Simulation summary

## HgMg2S2Se (R3m)
r2SCAN+D3(BJ)-ATM results
m_e*: 0.16 mₑ